We ran HSE06 (partly with r2SCAN force constants) + T-matrix and Boltzmann transport on interstitial H in wurtzite AlN (P63mc) (charge -1, no free-carrier scattering, 1e20 defects/cm³, averaged over directions) (remark: the same calculation in r2SCAN missed its lab check on dopants that give free carriers; the defect's scattering is probably a little low) and found that its reduction of the lattice thermal conductivity at 300 K is 23 % and its added thermal resistivity at 300 K is 0.87 m K/kW.

When Li replacing C (Li_C) in beta-silicon carbide (1E20 defects/cm3 of charge +3, Li shifted off its lattice site (interstitial-like, adjacent vacancy), phonon scattering by carriers not included) is calculated with HSE06 (partly with r2SCAN force constants) + T-matrix and Boltzmann transport (remark: the same calculation in r2SCAN missed its lab check on dopants that give free carriers; the defect's scattering is probably a little low; may not be converged in the phonon mesh; from a small supercell, whose images affect the defect strongly), the reduction of the lattice thermal conductivity at 300 K is 60 % and the added thermal resistivity at 300 K is 2.8 m K/kW.

We ran r2SCAN + T-matrix and Boltzmann transport on In replacing Al (In_Al) in aluminum antimonide (AlSb) (neutral charge state, defect density 1×10²⁰ cm⁻³) (remark: this method missed its lab check) and found that its reduction of the lattice thermal conductivity at 300 K is 50 % and its added thermal resistivity at 300 K is 16 m K/kW.

When Gd at a substitutional site (Gd_Si) in silicon (Si) (1E20 defects/cm3 of charge +1, Gd relaxes away from the ideal site, phonon scattering by carriers not included) is calculated with HSE06 (partly with r2SCAN force constants) + T-matrix and Boltzmann transport (remark: the same calculation in r2SCAN missed its lab check on dopants that give free carriers; from a small supercell, whose images affect the defect strongly), the reduction of the lattice thermal conductivity at 300 K is 73 % and the added thermal resistivity at 300 K is 16 m K/kW.

When Cd on C's site in C (Fd-3m) (charge -2, no free-carrier scattering, 1e20 defects/cm³) is calculated with r2SCAN + T-matrix and Boltzmann transport (remark: this method missed its lab check on dopants that give free carriers), the reduction of the lattice thermal conductivity at 300 K is 81 % and the added thermal resistivity at 300 K is 1.8 m K/kW.

When Si replacing N (Si_N) in cubic boron nitride (q = +2, S = 3/2, without phonon–carrier scattering, n_def = 1×10²⁰ cm⁻³) is calculated with PBEsol (partly with r2SCAN force constants) + T-matrix and Boltzmann transport (remark: the same calculation in r2SCAN missed its lab check on dopants that give free carriers; the defect's scattering is probably a little low; leaves out scattering by the defect's spin or reorientation; from a small supercell, whose images affect the defect strongly), the reduction of the lattice thermal conductivity at 300 K is 52 % and the added thermal resistivity at 300 K is 1.2 m K/kW.

When Na replacing In (Na_In) in indium phosphide (InP) (-2 charge state, 1 × 10²⁰ defects per cm³, excluding phonon scattering by free carriers) is calculated with HSE06 (partly with r2SCAN force constants) + T-matrix and Boltzmann transport (remark: the same calculation in r2SCAN missed its lab check on dopants that give free carriers; the defect's scattering is probably a little low), the reduction of the lattice thermal conductivity at 300 K is 70 % and the added thermal resistivity at 300 K is 33 m K/kW.

We ran r2SCAN + T-matrix and Boltzmann transport on H on Ge's site in diamond-cubic Ge (Fd-3m) (charge -3, H relaxed off the site, like an interstitial beside a vacancy, no free-carrier scattering, 1e20 defects/cm³) (remark: this method missed its lab check on dopants that give free carriers; rough, as its electronic state depends on the k-points; rough, as an atom is too loosely held to be harmonic; sensitive to a small gap between the defect's levels) and found that its reduction of the lattice thermal conductivity at 300 K is 65 % and its added thermal resistivity at 300 K is 31 m K/kW.

When C replacing Ga (C_Ga) in gallium arsenide (GaAs) (-1 charge state, 1 × 10²⁰ defects per cm³, excluding phonon scattering by free carriers) is calculated with HSE06 (partly with r2SCAN force constants) + T-matrix and Boltzmann transport (remark: the same calculation in r2SCAN missed its lab check on dopants that give free carriers; the defect's scattering is probably a little low; from a small supercell, whose images affect the defect strongly; the force constants are rough), the reduction of the lattice thermal conductivity at 300 K is 51 % and the added thermal resistivity at 300 K is 22 m K/kW.

When H in an interstitial position (H_i) in gallium phosphide (GaP) (-1 charge state, 1 × 10²⁰ defects per cm³, excluding phonon scattering by free carriers) is calculated with r2SCAN + T-matrix and Boltzmann transport (remark: this method missed its lab check on dopants that give free carriers; the defect's scattering is probably a little low; may not be converged in the phonon mesh), the reduction of the lattice thermal conductivity at 300 K is 63 % and the added thermal resistivity at 300 K is 17 m K/kW.

We ran r2SCAN + T-matrix and Boltzmann transport on Au on Ga's site in β-Ga2O3 (C2/m) (octahedral Ga site, charge +2, no free-carrier scattering, 1e20 defects/cm³, averaged over directions) (remark: this method missed its lab check on dopants that give free carriers; the defect's scattering is probably a little low; probably a little high, from the phonon mesh) and found that its reduction of the lattice thermal conductivity at 300 K is 16 % and its added thermal resistivity at 300 K is 11 m K/kW.

When Si in an interstitial position (Si_i) in zinc-blende boron phosphide (+2 charge state, 1 × 10²⁰ defects per cm³, excluding phonon scattering by free carriers) is calculated with HSE06 (partly with r2SCAN force constants) + T-matrix and Boltzmann transport (remark: the same calculation in r2SCAN missed its lab check on dopants that give free carriers; from a small supercell, whose images affect the defect strongly; the force constants are rough), the reduction of the lattice thermal conductivity at 300 K is 61 % and the added thermal resistivity at 300 K is 2.9 m K/kW.

We ran HSE06 (partly with r2SCAN force constants) + T-matrix and Boltzmann transport on H replacing O (H_O) in α-aluminum oxide (R-3c, no. 167) (q = -1, H relaxed into a vacancy–H_i-like complex, phonon–electron scattering omitted, n_def = 1 × 10^20 cm^-3, directional avg.) (remark: the same calculation in r2SCAN missed its lab check on dopants that give free carriers; the defect's scattering is probably a little low) and found that its reduction of the lattice thermal conductivity at 300 K is 24 % and its added thermal resistivity at 300 K is 8.3 m K/kW.

When Sr on Ga's site in wurtzite GaN (P63mc) (charge -1, no free-carrier scattering, 1e20 defects/cm³, averaged over directions) is calculated with HSE06 (partly with r2SCAN force constants) + T-matrix and Boltzmann transport (remark: the same calculation in r2SCAN missed its lab check on dopants that give free carriers; the defect's scattering is probably a little low; from a small supercell, whose images affect the defect strongly), the reduction of the lattice thermal conductivity at 300 K is 58 % and the added thermal resistivity at 300 K is 5.7 m K/kW.

When Fe on In's site in bixbyite In2O3 (Ia-3) (S6-symmetric In site, charge +2, 3 unpaired electrons, no free-carrier scattering, 1e20 defects/cm³) is calculated with PBEsol (partly with r2SCAN force constants) + T-matrix and Boltzmann transport (remark: the same calculation in r2SCAN missed its lab check on dopants that give free carriers; the defect's scattering is probably a little low; leaves out scattering by the defect's spin or reorientation; the change in the bonds probably reaches beyond the atoms calculated), the reduction of the lattice thermal conductivity at 300 K is 12 % and the added thermal resistivity at 300 K is 11 m K/kW.

When C on Hf's site in monoclinic HfO2 (P21/c) (charge -4, C relaxed off the site, like an interstitial beside a vacancy, no free-carrier scattering, 1e20 defects/cm³, averaged over directions) is calculated with PBEsol (partly with r2SCAN force constants) + T-matrix and Boltzmann transport (remark: the same calculation in r2SCAN missed its lab check on dopants that give free carriers; the defect's scattering is probably a little low; the host's anharmonic force constants fit less well than usual), the reduction of the lattice thermal conductivity at 300 K is 36 % and the added thermal resistivity at 300 K is 44 m K/kW.